First-principles data

At the PBE0@PBE level, ZnHgSSe [R3m] shows a calculated Eg^dir of 1.901 eV.

In experiments on Al0.5In0.5N (alloy, wurtzite, P63mc), the optical gap is 2.56 eV (film, sputtered on sapphire, degenerate n-type 10^20-10^21 cm-3, Burstein-Moss shifted). At the HSEsol level, InAlN2 [R-3m] shows a calculated Eg^dir of 3.516 eV.